Simulation summary

Crystal  Symmetry  Case  Theory  Ionization potential (IP) [eV]
Li<sub>2</sub>GeO<sub>3</sub> (110)  Cmc2<sub>1</sub>  14.3 Å thick  HSE06@PBE  7.4
ZnSiN<sub>2</sub> (11-20)  R3m  7.7 Å thick  PBE0@PBE  6.9